Simulation summary

compound  symmetry  case  functional  remark  result
gas-phase DEA reaction HfF$_{3}$Cl + e⁻ → HfF$_{2}$Cl + F⁻  -  -  B2GP-PLYP-D3(BJ)//ωB97X-D3(BJ)  not checked against measurements  thermochemical threshold energy at 0 K 3.54 eV
AlRh  Pm-3m, no. 221  Ni substituting for Rh  PBEsol + defect scattering theory  not checked against measurements  residual resistivity in the dilute limit 5.04 μΩ cm per at.%
amorphous InGaZnO4 of low density (5.24 g/cm³)  -  O atom (of a hydroxyl; neighbours Zn at 2.20 Å (which has 4 O), In at 2.21 Å (5 O), In at 2.26 Å (5 O); H at 0.975 Å; 0.97 Å from the defect) at interstitial H (charge +1; as a hydroxyl; nearest metals Zn at 2.6 Å, In at 2.6 Å, In at 2.7 Å, Zn at 2.9 Å and Zn at 3.1 Å), 1 eV broadening, energy scale calibrated to ZnO's measured peak  r2SCAN with a full core hole  not checked against measurements; a learned potential made the glass  peak cross-section of the O K-edge absorption (the only peak) 1.39 Mb
formation of [WF$_{7}$]⁻ and H$_{2}$O from [WF$_{6}$(OH)]⁻ and HF in aqueous media  -  -  PBE0-D3(BJ)/SMD//B3LYP-D4 with no outer waters  not checked against measurements, and ωB97M-V/SMD's mean absolute error on binding constants is 8.1 log units  log10 of the equilibrium constant at 25 °C 1.9
isolated neutral Sc–Te atom pair  -  lowest electronic state found, spin-unrestricted  scalar-relativistic LDA  unlike r2SCAN's  net number of unpaired spins (1.5 Å apart) 1
Pd adatom on Pd(111)  -  -  transition-state theory on PBEsol  the same calculation in r2SCAN+rVV10 missed its lab check on barriers; only a scale, as the barrier is under 3 kT  rate per path of hopping in the easiest direction (400 °C) 1.8e+11 s⁻¹
gas-phase abstraction Ir(acac)(CO)2 + NH2 → Ir(CH3C(O)CHC(CH2)O)(CO)2 + NH3  -  acac: acetylacetonate  ωB97M-V//ωB97X-D3(BJ)  this method missed its lab check on transition metals' reaction enthalpies  reaction enthalpy at 298 K -52.1 kJ/mol; Gibbs energy of reaction at 100 °C and 1 bar -52.3 kJ/mol; Gibbs energy of reaction at 200 °C and 1 bar -52.7 kJ/mol; Gibbs energy of reaction at 300 °C and 1 bar -53.2 kJ/mol; Gibbs energy of reaction at 400 °C and 1 bar -53.7 kJ/mol
dissociation of adsorbed CH$_{3}$OH into adsorbed CH$_{2}$OH and adsorbed H on the Ru/Si-terminated (110) surface of CsCl-type RuSi  -  -  harmonic transition-state theory on r2SCAN+rVV10//rev-vdW-DF2  the same calculation in rev-vdW-DF2 missed its lab check on barriers  log10 of the forward rate constant in s⁻¹ (200 °C) 1.1; log10 of the forward rate constant in s⁻¹ (300 °C) 3.2; log10 of the forward rate constant in s⁻¹ (400 °C) 4.6; log10 of the backward rate constant in s⁻¹ (300 °C, per site at unit coverages) 7.7; log10 of the reaction probability per collision from the gas (300 °C) -7.2
OH/H-terminated Si(100)-(2×1) (one of each per dimer, all OH on the same side of the dimer row)  -  C atom (in a molecule with no bond to the surface; bonded to 2 C and N) of intact adsorbed aniline, coverage 0.85 per nm²  HSE06 ΔSCF on r2SCAN+rVV10 geometries  not checked against measurements  core-level C 1s binding-energy shift (relative to C bonded to N and 2 C in gaseous aniline) -0.87 eV
the CsCl-type RuAl(110) / 7.9 C atoms per nm² / CsCl-type RuAl(110) junction  -  listed from the bottom up, close-packed rows parallel  PBEsol + Landauer transport  the same calculation in r2SCAN missed its lab check on sharp joins of pure metals; an idealized interface; a lower structure may exist  specific resistance 1.63 fΩ m²; mean electron reflection probability 69.0 %; Landauer conductance per area 0.4229 ×10¹⁵ S/m²
amorphous In-Ga-Zn oxide (In:Ga:Zn = 10:1:1)  -  In atom (with a share of the trapped electrons; neighbours O at 2.12, 2.18, 2.31 and 2.33 Å; nearest metal In at 3.03 Å; 3.92 Å from the defect) at interstitial H (charge -1; as a hydroxyl; nearest metals In at 2.6 Å, In at 2.6 Å, In at 2.8 Å, In at 2.9 Å and In at 3.0 Å)  DFT (r2SCAN)  such values missed their lab check, which had only other elements; a learned potential made the glass; it may ionize in a larger cell; metals trap two of the electrons, and in HSE06 such forms are almost never as stable as charge +1; includes a lasting rearrangement of the glass  quadrupole coupling C_Q of ¹¹⁵In 191 MHz; field-gradient asymmetry η 0.49
a-InZnO (In:Zn = 1:5)  -  Zn atom (bonded to 4 O at 1.95 to 2.07 Å), defect-free, quenched sample 1  LAK on r2SCAN geometries  such values missed their lab check; a learned potential made the glass  quadrupole coupling C_Q of ⁶⁷Zn 25.7 MHz
Cu6 cluster on W(110)  -  lowest heaped or upright form  r2SCAN+rVV10  -  shortest Cu-Cu distance within the cluster 2.32 Å; shortest distance to a surface W atom 2.46 Å; net Bader charge on the cluster -1.02 e; net Hirshfeld spin moment on the cluster 0.0 μB; adhesion energy against the free cluster frozen in this shape (positive if bound) 13.15 eV
the reaction SiHCl2* → SiCl2* + H* on Co/Si-terminated CoSi(100)  -  -  harmonic transition-state theory on optB88-vdW//rev-vdW-DF2  the same calculation in rev-vdW-DF2 missed its lab check on barriers  log10 of the forward rate constant in s⁻¹ (200 °C) 10.8; log10 of the forward rate constant in s⁻¹ (300 °C) 11.3; log10 of the forward rate constant in s⁻¹ (400 °C) 11.7
the gas-phase dissociation CF3CH=CHF → CF3CCHF + H  -  parent molecule: (E)-1,3,3,3-tetrafluoropropene  PBE0-D3(BJ)//ωB97X-D3(BJ)  not checked against measurements  bond dissociation energy at 0 K 4.83 eV
isolated neutral Rb–Tc atom pair  -  lowest electronic state found, head-on collision, by centre-of-mass energy  scalar-relativistic Hartree-Fock  not checked against measurements  distance of closest approach (at 3000 eV) 0.4654 Å
β-N$_{4}$Si$_{3}$  -  Nb substituting for Si, net spin 1 μB at charge -2 and 0 μB at charge -3  DD-r2SCAN  one charge is never the lowest (negative U); one vibration describes it poorly; such values missed their lab check  Huang Rhys factor (charge -2, from the geometry of charge -3) 37; effective phonon energy (charge -2, along the -2/-3 configuration coordinate) 53 meV; Huang Rhys factor (charge -3, from the geometry of charge -2) 21; effective phonon energy (charge -3, along the -2/-3 configuration coordinate) 42 meV; emission width at 0 K (hole capture at charge -3) 0.45 eV
wurtzite ZnO  P63mc  Sn on Zn's site  hybrid DFT (HSE06)  a further charge may be stable  highest stable charge 2 e; lowest stable charge 0.00 e
Ru(CH$_{2}$CHCHCH)* → Ru* + CH$_{2}$CHCHCH* on the Ru(0001) surface  -  -  r2SCAN+rVV10//rev-vdW-DF2  this method puts whole depositions too far uphill  reaction energy (each species adsorbed separately) -0.22 eV
the gas-phase abstraction SiCl4 + H → SiCl3 + HCl  -  -  ωB97X-D3(BJ)  -  Si-Cl distance (reacting bond in the first reactant) 2.02 Å; Si-Cl Mayer bond order (reacting bond in the first reactant) 1.25; Hirshfeld charge on the Si in the first reactant 0.34 e
gas-phase ligand exchange ZnCl2 + SiH3N(CH3)2 → Zn(N(CH3)2)Cl + SiH3Cl  -  -  collision-limit rate theory on r2SCAN-D4//ωB97X-D3(BJ)  not checked against measurements; no saddle was found, and the real rate may be far lower  log10 of an upper bound on the rate constant in cm³ molecule⁻¹ s⁻¹ (100 °C, high-pressure limit) -18.8; log10 of an upper bound on the rate constant in cm³ molecule⁻¹ s⁻¹ (200 °C, high-pressure limit) -16.7; log10 of an upper bound on the rate constant in cm³ molecule⁻¹ s⁻¹ (300 °C, high-pressure limit) -15.4; log10 of an upper bound on the rate constant in cm³ molecule⁻¹ s⁻¹ (400 °C, high-pressure limit) -14.5
Ti(CH$_{2}$)Cl$_{3}$* decomposition to TiCl$_{3}$* + CH$_{2}$* on an Al-terminated γ-TiAl(110) slab  -  -  harmonic transition-state theory on RPBE//rev-vdW-DF2  the saddle has no imaginary mode on a rigid slab  log10 of the forward rate constant in s⁻¹ (200 °C) 11.1; log10 of the forward rate constant in s⁻¹ (300 °C) 11.4; log10 of the forward rate constant in s⁻¹ (400 °C) 11.7
gaseous SnFCl3  -  name: trichlorofluorotin  ωB97M-V without VV10//ωB97X-D3(BJ)  -  dipole moment 1.16 D
Cl in place of Si at the (113) twin boundary in C54-phase TiSi$_{2}$  -  2.79 solute atoms per nm², with a the shortest axis and c the longest  DFT (r2SCAN)  -  shortest Cl-Ti distance 2.50 Å; shortest Cl-Si distance 2.74 Å; Bader charge of the Cl solute -0.77 e; expansion normal to the boundary, relative to the clean one 0.16 Å